Computed values

ordered Mg₀.₇₅Cd₀.₂₅Te (P4̄3m, #215), Ti_{Mg} center, an ordered alloy | hybrid DFT (HSE06) | dNN(Ti–Te) at q = +2 2.61 angstrom | distance of the Ti atom from the lattice site, charge +2 0.01 angstrom | dNN(Ti–Te) at q = +1 2.71 angstrom | distance of the Ti atom from the lattice site, charge +1 0.01 angstrom
periclase (MgO), Rh_{Mg} center, net spin 0 μB at charge +1 and 1 μB at charge 0 | HISS (remark: this method missed its lab check) | E(0/+) - E_VBM 4.20 eV | E_CBM - E(0/+) 3.61 eV
amorphous HfO2 with 6.7 F per nm², C atom (bonded to 3 H and Al; C-Al 1.94 Å) of intact adsorbed AlMe3, coverage 0.84 per nm² | HSE06 ΔSCF on r2SCAN+rVV10 geometries (remark: not checked against measurements; one small patch, and a learned potential made the glass; the surface is metastable, as it has a lower form) | C 1s core-level shift (CLS) referenced to C coordinated by 3 H and Al in the free AlMe3 molecule -1.15 eV
wurtzite AlN with Ca on 16.7% of the cation sites and Zr on 16.7% of the cation sites, (0001) film at -3% biaxial strain, one quasi-random Al32Ca8Zr8N48 cell, uniform polarization reversal through the layered hexagonal structure | r2SCAN+rVV10 (remark: not checked against measurements; the saddle didn't fully converge) | switching barrier Eb 449.3 meV per formula unit